First-principles data

HfO2 (monoclinic, (001) orientation) on SiO2 (amorphous), O atom (bonded to 4 Hf at 2.12 to 2.63 Å; 2.6 Å from the defect's centre; 2.6 Å into the monoclinic HfO2 from the interface) at an O vacancy (charge -1; spin moment 1 μB; 1.5 Å into the monoclinic HfO2 from the interface) in a stack
functional: hybrid DFT (HSE06)
remark: one small model of the interface
intrinsic-atomic-orbital (IAO) charge of O (ground state): -0.79 e

(001)Si/SiO2 structure (model no. 3), O atom (bonded to 2 Si at 1.63 to 1.64 Å with an angle of 132°; 2.5 Å from the defect's centre; 2.8 Å into the amorphous SiO2 from the interface) at an O vacancy (charge 0; 2.7 Å into the amorphous SiO2 from the interface) in a stack
functional: hybrid DFT (HSE06)
remark: one small model of the interface
intrinsic-atomic-orbital (IAO) charge of O (ground state): -0.92 e